crystal  case  method  result
gaseous Cu(OMe)2⁻  singlet, anion of: dimethoxocopper  ωB97X-D3(BJ)  Hirshfeld charge q(Cu) 0.22 e; Hirshfeld charge on each methoxy ligand -0.61 e
gaseous Cu(CO)3⁻  singlet, anion of: tricarbonylcopper  ωB97X-D3(BJ)  Hirshfeld charge q(Cu) 0.09 e; q_Hirshfeld per CO ligand -0.36 e
gaseous CuCl(vtms)⁺  doublet, rearranged, cation of: chloro(vinyltrimethylsilane)copper  ωB97X-D3(BJ)  Hirshfeld charge q(Cu) 0.61 e; Hirshfeld charge q(Cl) -0.19 e; Hirshfeld atomic spin population of copper 0.47; Hirshfeld atomic spin population of chlorine 0.33
gaseous CuCp2⁻  singlet, rearranged, anion of: bis(cyclopentadienyl)copper  ωB97X-D3(BJ)  Hirshfeld charge q(Cu) 0.42 e